Calculated properties

crystal	symmetry	functional	remark	result
KCdAs	P6_3/mmc, No. 194	HSE06	-	calculated minimum direct energy gap 0.55 eV
Na3MgHP2O8	P-1, No. 2	HSE06	-	calculated minimum direct energy gap 6.86 eV; ρ_calc 2.88 g/cm3; E_hull (compound itself excluded from the hull) -5 meV per atom
CuAuO	I4/mmm, No. 139	HSE06	-	calculated minimum direct energy gap 2.40 eV; ρ_calc 9.38 g/cm3; E_hull (compound itself excluded from the hull) 405 meV per atom
RbAuS3	C2/m, No. 12	HSE06	-	calculated minimum direct energy gap 2.40 eV
NiSe6Br2	P-1, No. 2	HSE06	-	calculated minimum direct energy gap 1.78 eV
Ho3Au3Sb4	I-43d, No. 220	PBE	4f levels left out	calculated minimum direct energy gap 0.80 eV
NaBF4	I-4, No. 82	PBE	-	calculated minimum direct energy gap 7.19 eV
Mg2ZnN2	P3m1, No. 156	r2SCANh	-	calculated minimum direct energy gap 1.85 eV; ρ_calc 4.21 g/cm3